DFT results

* non-crystalline In-Ga oxide of metal composition In:Ga = 1:1, O atom (bonded to 2 In and 2 Ga at 1.94 to 2.24 Å), quenched sample no. 5, free of defects: HSE06 on r2SCAN geometries (remark: such values missed their lab check; a learned potential made the glass) C_Q(¹⁷O) 3.47 MHz